{"formula": "BaAg2GeS4", "sg": "I222", "case": "(010) surface, 10.3 Å film", "xc": "r2SCAN meta-GGA", "E_vac − E_CBM [eV]": 3.80}
{"formula": "B2CPu", "sg": "R-3m, No. 166", "xc": "r2SCAN meta-GGA", "DOS within ~0.4 eV of EF [states/eV per atom]": 0.610, "degree of spin polarisation around EF [%]": 64.73, "largest on-site spin moment [μ_B]": 4.336}
{"formula": "Co5Se8", "sg": "I-4m2, No. 119", "case": "neutral O in an interstitial position (O(i)), 26-atom simulation cell", "xc": "r2SCAN meta-GGA", "DOS within ~0.4 eV of EF [states/eV per atom]": 0.586}
{"formula": "Al2CaLaSi2", "sg": "P-3m1, No. 164", "xc": "r2SCAN meta-GGA", "unit cell dimension a [angstrom]": 4.200, "lattice parameter c [angstrom]": 8.946}
{"formula": "As2HfMnO8", "sg": "I-4m2, No. 119", "case": "neutral Mn antisite on the As site (MnAs) (site 2 of 2), 36-atom simulation cell", "xc": "HSE06 hybrid DFT", "remark": "not the ground state; doubtful", "calculated widest band gap in the vicinity of the Fermi level [eV]": 1.494}
{"formula": "CaTlTeI", "sg": "R3m", "case": "sheet, 1 layer", "xc": "SCAN+rVV10", "calculated direct band gap [eV]": 2.800}
{"formula": "MgO8Sb2SrZn", "sg": "P3, No. 143", "xc": "DFT (PBEsol)", "me* [m_e]": 0.41}
{"formula": "O4Sn2Ti", "sg": "P42/mbc, No. 135", "case": "Ga incorporated on the Sn sublattice (GaSn), 1 out of 8", "xc": "r2SCAN+D3(BJ)-ATM", "net magnetic moment of the simulation cell (spin only) [μ_B]": 1, "largest on-site spin moment [μ_B]": 0.143}
{"formula": "Br3ClCs2F2Ge", "sg": "Fmm2, No. 42", "xc": "PET-MAD-S 1.6 (machine-learned potential)", "formation energy from the elements [eV per atom]": -1.95}
{"formula": "Co3Fe5", "sg": "P4/mmm, No. 123", "xc": "r2SCAN meta-GGA", "DOS within ~0.4 eV of EF [states/eV per atom]": 0.330, "degree of spin polarisation around EF [%]": -18.32, "largest on-site spin moment [μ_B]": 2.970}
{"formula": "PV3", "sg": "Pm-3n, No. 223", "xc": "PBEsol+DMFT", "max. long-lived d moment (PM state) [μ_B]": 0.149, "largest instantaneous d-shell moment m_inst [μ_B]": 1.845}
{"formula": "AgLiMoO4 (100) surface", "sg": "I-4, No. 82", "case": "7.6 Å thin film", "xc": "DFT (PBEsol)", "valence band maximum below the vacuum level [eV]": 6.79}
{"formula": "AsAuN2V4", "sg": "P-6m2, No. 187", "xc": "DFT (PBEsol)", "frequency of the lowest Γ-point optical mode (negative values denote imaginary frequencies) [cm⁻¹]": 74.76}
{"formula": "C2N2S4Sc3Y5", "sg": "Cm, No. 8", "xc": "PET-OMat-S (machine-learned potential)", "formation energy from the elements [eV per atom]": -1.63}
{"formula": "O4RuZn (001) surface", "sg": "P2/c, No. 13", "case": "5.0 Å thin film", "xc": "DFT-LDA", "remark": "doubtful: it includes the strain energy of another functional's geometry", "surface energy σ [J/m²]": 1.23}
{"formula": "Bi2Sr6Zn", "sg": "P31m, No. 157", "case": "neutral vacancy on the Sr sublattice (VSr) (4-fold site), 27-atom simulation cell", "xc": "DFT-LDA", "remark": "doubtful: the average over energy may be far from the value at the Fermi level itself, and can even change the other way", "DOS within ~0.4 eV of EF [states/eV per atom]": 0.564}
{"formula": "CuPt (001) surface", "sg": "I41/amd, No. 141", "case": "9.5 Å thin film", "xc": "WC", "remark": "doubtful: it includes the strain energy of another functional's geometry", "surface energy σ [J/m²]": 2.10}
{"formula": "HfRhCuZn", "sg": "F-43m", "case": "Ti substituting for Hf, 1 in 8", "xc": "BEEF-vdW", "remark": "doubtful: it includes the strain energy of another functional's geometry", "energy of substitution [eV]": 0.20}
{"formula": "AlCo2Cu4", "sg": "Cm, No. 8", "xc": "DFT (PBEsol)", "unit cell dimension a [angstrom]": 4.433, "lattice constant b [angstrom]": 2.554, "lattice parameter c [angstrom]": 14.26, "mass per unit volume [g/cc]": 8.254, "average nearest-neighbor distance [angstrom]": 2.480, "average bond length from Co to its 12 closest atoms [angstrom]": 2.504}
{"formula": "Ba7CaSr4 (10-10) surface", "sg": "P-3m1, No. 164", "case": "11.7 Å thin film", "xc": "DFT (PBEsol)", "WF [eV]": 2.50}
{"formula": "Al4AsSb3", "sg": "I-42m", "case": "neutral Sb vacancy (site 2 of 3), 32-atom cell", "xc": "HSE06 hybrid DFT", "calculated widest band gap in the vicinity of the Fermi level [eV]": 0.221, "calculated ε(lowest unoccupied) − ε(highest occupied) [eV]": 0.000}
{"formula": "KNaSmNbO5", "sg": "P4/nmm", "case": "neutral Na-on-K antisite, 36-atom cell", "xc": "DFT (PBEsol)", "mean radial displacement of the defect's first coordination shell (positive outward) [angstrom]": -0.345, "greatest distance moved by any host atom [angstrom]": 0.348}
{"formula": "ordered Hf0.5Ti2.5ZrO", "sg": "I4/mmm, No. 139", "xc": "MACE-MPA-0 (machine-learned potential)", "polycrystalline transverse sound velocity [km s⁻¹]": 2.615, "elastic-constant Debye temperature TD [K]": 348.5}
{"formula": "Al2Au7Cu", "sg": "I4/mmm, No. 139", "xc": "SG4", "remark": "doubtful: it includes the strain energy of another functional's geometry", "formation energy from the elements [eV per atom]": -0.15}